Simulation summary

Within r²SCAN+rVV10, a Mo adatom on bare GaAs(110) (remark: this method missed its lab check on barriers; the search for paths was incomplete; the adatom is metastable, as it's lower once it enters or rearranges the surface; it may sink or react before it hops; it lies within the top layers, so is no ordinary adatom; the saddle lies beneath the surface; assumes that the spin changes freely along the path; functionals disagree on its spin) is found to have an E_a for hopping along the second-fastest diffusion direction of 1.258 eV.